1. trigonal Cd<sub>6</sub>SeS<sub>2</sub>Te<sub>3</sub> in P31m: Stillinger-Weber (force field) average volume per atom 30 Å³ per atom
2. tetragonal ordered In<sub>0.125</sub>Al<sub>0.875</sub>N in P4/mmm: MACE-MPA-0 (machine-learned potential) average volume per atom 9 Å³ per atom
3. Ru2PtIrSi4 in Pm: GGA-PBE average volume per atom 14 Å³ per atom
4. Hf2ZrTiO8 in I-42m, +0.8% uniaxial strain along [100]: PET-OMAD-S (machine-learned potential) average volume per atom 11 Å³ per atom